Simulation summary

gaseous SiMe3(OAc)⁻, doublet, anion of: (acetato)trimethylsilane by ωB97X-D3(BJ) (remark: the ion is at best metastable) → Hirshfeld charge on the Si atom 0.37 e, least positive Hirshfeld charge on one methyl ligand -0.25 e, most positive Hirshfeld charge on one methyl ligand -0.19 e, Hirshfeld charge on the acetato ligand -0.74 e, Hirshfeld spin population on the Si atom 0.03, Hirshfeld spin population on each methyl ligand 0
gaseous SiMe2(OEt), name: ethoxodimethylsilicon by ωB97X-D3(BJ) → Hirshfeld charge on the Si atom 0.31 e, least positive Hirshfeld charge on one methyl ligand -0.09 e, most positive Hirshfeld charge on one methyl ligand -0.07 e, Hirshfeld charge on the ethoxo ligand -0.15 e, Hirshfeld spin population on the Si atom 0.72, lowest Hirshfeld spin population on one methyl ligand 0.08
gaseous SiMe3(OH), name: hydroxytrimethylsilane by ωB97X-D3(BJ) → Hirshfeld charge on the Si atom 0.44 e, Hirshfeld charge on each methyl ligand -0.10 e, Hirshfeld charge on the hydroxo ligand -0.17 e
gaseous SiCl(OMe)2⁺, singlet, cation of: chlorodimethoxosilicon by ωB97X-D3(BJ) → Hirshfeld charge on the Si atom 0.78 e, Hirshfeld charge on the Cl atom 0.09 e, Hirshfeld charge on each methoxo ligand 0.06 e
gaseous SiHEt2, name: diethylhydridosilicon by ωB97X-D3(BJ) → Hirshfeld charge on the Si atom 0.23 e, Hirshfeld charge on the lone H on the central Si -0.09 e, Hirshfeld charge on each ethyl ligand -0.07 e, Hirshfeld spin population on the Si atom 0.78, Hirshfeld spin population on the lone H on the central Si 0.05, Hirshfeld spin population on each ethyl ligand 0.09
gaseous Si(NCO)2⁻, doublet, anion of: bis(isocyanato)silicon by ωB97X-D3(BJ) → Hirshfeld charge on the Si atom -0.11 e, Hirshfeld charge on each isocyanato ligand -0.45 e, Hirshfeld spin population on the Si atom 0.76, Hirshfeld spin population on each isocyanato ligand 0.12
gaseous SiMeBr2⁺, singlet, cation of: dibromo(methyl)silicon by ωB97X-D3(BJ) → Hirshfeld charge on the Si atom 0.56 e, Hirshfeld charge on the methyl ligand 0.14 e, Hirshfeld charge on each Br atom 0.15 e
gaseous Si(O)H⁺, singlet, rearranged, cation of: hydridooxosilicon by ωB97X-D3(BJ) → Hirshfeld charge on the Si atom 0.92 e, Hirshfeld charge on the O atom -0.21 e, Hirshfeld charge on the H atom 0.29 e
gaseous Si(allyl)(OMe)3⁺, doublet, rearranged, cation of: (allyl)trimethoxysilane by ωB97X-D3(BJ) → Hirshfeld charge on the Si atom 0.58 e, Hirshfeld spin population on the Si atom 0.07
gaseous SiMe2(CF3)⁻, singlet, anion of: dimethyl(trifluoromethyl)silicon by ωB97X-D3(BJ) → Hirshfeld charge on the Si atom -0.15 e, Hirshfeld charge on each methyl ligand -0.24 e, Hirshfeld charge on the trifluoromethyl ligand -0.36 e
gaseous SiF3(SH)⁻, doublet, in loosely held pieces, anion of: trifluoro(sulfanyl)silane by ωB97X-D3(BJ) → Hirshfeld charge on the Si atom 0.36 e, Hirshfeld charge on each F atom -0.24 e, Hirshfeld spin population on the Si atom 0.06, Hirshfeld spin population on each F atom 0.00
gaseous Si(O)H(OH)⁻, doublet, anion of: hydrido(hydroxo)oxosilicon by ωB97X-D3(BJ) → Hirshfeld charge on the Si atom 0.03 e, Hirshfeld charge on the lone O on the central Si -0.63 e, Hirshfeld charge on the lone H on the central Si -0.14 e, Hirshfeld charge on the hydroxo ligand -0.26 e, Hirshfeld spin population on the Si atom 0.68, Hirshfeld spin population on the lone O on the central Si 0.14
gaseous SiF(NMe2)3⁺, doublet, cation of: tris(dimethylamino)fluorosilane by ωB97X-D3(BJ) → Hirshfeld charge on the Si atom 0.55 e, Hirshfeld charge on the F atom -0.17 e, least positive Hirshfeld charge on one dimethylamido ligand 0.06 e, most positive Hirshfeld charge on one dimethylamido ligand 0.27 e, Hirshfeld spin population on the Si atom 0.01, Hirshfeld spin population on the F atom 0.00
gaseous Si(NMe2)(OH)⁺, doublet, cation of: (dimethylamido)(hydroxo)silicon by ωB97X-D3(BJ) → Hirshfeld charge on the Si atom 0.74 e, Hirshfeld charge on the dimethylamido ligand 0.24 e, Hirshfeld charge on the hydroxo ligand 0.02 e, Hirshfeld spin population on the Si atom 0.77, Hirshfeld spin population on the dimethylamido ligand 0.11, Hirshfeld spin population on the hydroxo ligand 0.12
gaseous SiMe2I, name: iododimethylsilicon by ωB97X-D3(BJ) → Hirshfeld charge on the Si atom 0.25 e, Hirshfeld charge on each methyl ligand -0.07 e, Hirshfeld charge on the I atom -0.11 e, Hirshfeld spin population on the Si atom 0.69, Hirshfeld spin population on each methyl ligand 0.09, Hirshfeld spin population on the I atom 0.12
gaseous SiMe(OH)⁺, doublet, cation of: hydroxo(methyl)silicon by ωB97X-D3(BJ) → Hirshfeld charge on the Si atom 0.78 e, Hirshfeld charge on the methyl ligand 0.19 e, Hirshfeld charge on the hydroxo ligand 0.04 e, Hirshfeld spin population on the Si atom 0.69, Hirshfeld spin population on the methyl ligand 0.21, Hirshfeld spin population on the hydroxo ligand 0.10
gaseous SiH2(NMe2)⁻, singlet, anion of: (dimethylamido)dihydridosilicon by ωB97X-D3(BJ) → Hirshfeld charge on the Si atom -0.27 e, least positive Hirshfeld charge on one lone H on the central Si -0.17 e, most positive Hirshfeld charge on one lone H on the central Si -0.16 e, Hirshfeld charge on the dimethylamido ligand -0.41 e
gaseous Si(iPr)Cl2⁺, singlet, cation of: dichloro(isopropyl)silicon by ωB97X-D3(BJ) → Hirshfeld charge on the Si atom 0.62 e, Hirshfeld charge on the isopropyl ligand 0.22 e, Hirshfeld charge on each Cl atom 0.08 e
gaseous Si(nPr)F3⁻, doublet, anion of: trifluoro(propyl)silane by ωB97X-D3(BJ) (remark: the ion is at best metastable) → Hirshfeld charge on the Si atom 0.16 e, Hirshfeld charge on the propyl ligand -0.27 e, least positive Hirshfeld charge on one F atom -0.30 e, most positive Hirshfeld charge on one F atom -0.28 e, Hirshfeld spin population on the Si atom 0.70, Hirshfeld spin population on the propyl ligand 0.07
gaseous SiClBrI2, name: bromochlorodiiodosilane by ωB97X-D3(BJ) → Hirshfeld charge on the Si atom 0.22 e, Hirshfeld charge on the Cl atom -0.09 e, Hirshfeld charge on the Br atom -0.07 e, Hirshfeld charge on each I atom -0.03 e
gaseous SiF2Cl2⁺, doublet, cation of: dichlorodifluorosilane by ωB97X-D3(BJ) → Hirshfeld charge on the Si atom 0.67 e, Hirshfeld charge on each F atom -0.11 e, Hirshfeld charge on each Cl atom 0.27 e, Hirshfeld spin population on the Si atom 0.01, Hirshfeld spin population on each F atom 0.00, Hirshfeld spin population on each Cl atom 0.49
gaseous Si(nPr)(OMe)3⁺, doublet, cation of: trimethoxy(propyl)silane by ωB97X-D3(BJ) → Hirshfeld charge on the Si atom 0.63 e, Hirshfeld charge on the propyl ligand 0.39 e, Hirshfeld charge on each methoxo ligand -0.01 e, Hirshfeld spin population on the Si atom 0.14, Hirshfeld spin population on the propyl ligand 0.67, Hirshfeld spin population on each methoxo ligand 0.05
gaseous SiHClBr2, name: dibromochlorosilane by ωB97X-D3(BJ) → Hirshfeld charge on the Si atom 0.30 e, Hirshfeld charge on the H atom -0.05 e, Hirshfeld charge on the Cl atom -0.10 e, Hirshfeld charge on each Br atom -0.08 e
gaseous SiI(NMe2)2, name: bis(dimethylamido)iodosilicon by ωB97X-D3(BJ) → Hirshfeld charge on the Si atom 0.27 e, Hirshfeld charge on the I atom -0.15 e, least positive Hirshfeld charge on one dimethylamido ligand -0.07 e, most positive Hirshfeld charge on one dimethylamido ligand -0.05 e, Hirshfeld spin population on the Si atom 0.59, Hirshfeld spin population on the I atom 0.18
gaseous SiMe(NHMe)⁺, doublet, cation of: methyl(methylamido)silicon by ωB97X-D3(BJ) → Hirshfeld charge on the Si atom 0.67 e, Hirshfeld charge on the methyl ligand 0.14 e, Hirshfeld charge on the methylamido ligand 0.19 e, Hirshfeld spin population on the Si atom 0.76, Hirshfeld spin population on the methyl ligand 0.17, Hirshfeld spin population on the methylamido ligand 0.07
gaseous SiBr(OMe)⁺, doublet, cation of: bromo(methoxo)silicon by ωB97X-D3(BJ) → Hirshfeld charge on the Si atom 0.70 e, Hirshfeld charge on the Br atom 0.19 e, Hirshfeld charge on the methoxo ligand 0.12 e, Hirshfeld spin population on the Si atom 0.66, Hirshfeld spin population on the Br atom 0.21, Hirshfeld spin population on the methoxo ligand 0.13
gaseous Si(NH2)3⁻, singlet, anion of: triamidosilicon by ωB97X-D3(BJ) → Hirshfeld charge on the Si atom -0.15 e, least positive Hirshfeld charge on one amido ligand -0.29 e, most positive Hirshfeld charge on one amido ligand -0.27 e
gaseous SiCl2(SMe2)⁻, doublet, in loosely held pieces, anion of: dichloro(dimethyl sulfide)silicon by ωB97X-D3(BJ) → Hirshfeld charge on the Si atom -0.24 e, Hirshfeld charge on each Cl atom -0.31 e, Hirshfeld spin population on the Si atom 0.81, Hirshfeld spin population on each Cl atom 0.08
gaseous SiCl(NH2)3, name: triaminochlorosilane by ωB97X-D3(BJ) → Hirshfeld charge on the Si atom 0.44 e, Hirshfeld charge on the Cl atom -0.17 e, Hirshfeld charge on each amido ligand -0.08 e
gaseous Si(nPr)(OMe)2⁺, singlet, cation of: dimethoxo(propyl)silicon by ωB97X-D3(BJ) → Hirshfeld charge on the Si atom 0.72 e, Hirshfeld charge on the propyl ligand 0.22 e, Hirshfeld charge on each methoxo ligand 0.04 e
gaseous SiEtF3⁻, doublet, anion of: ethyltrifluorosilane by ωB97X-D3(BJ) (remark: the ion is at best metastable) → Hirshfeld charge on the Si atom 0.17 e, Hirshfeld charge on the ethyl ligand -0.26 e, least positive Hirshfeld charge on one F atom -0.31 e, most positive Hirshfeld charge on one F atom -0.28 e, Hirshfeld spin population on the Si atom 0.68, Hirshfeld spin population on the ethyl ligand 0.09
gaseous SiH(NEt2)⁻, doublet, anion of: (diethylamido)hydridosilicon by ωB97X-D3(BJ) (remark: more diffuse functions might bind the anion more) → Hirshfeld charge on the Si atom -0.45 e, Hirshfeld charge on the lone H on the central Si -0.16 e, Hirshfeld charge on the diethylamido ligand -0.40 e, Hirshfeld spin population on the Si atom 0.79, Hirshfeld spin population on the lone H on the central Si 0.04, Hirshfeld spin population on the diethylamido ligand 0.18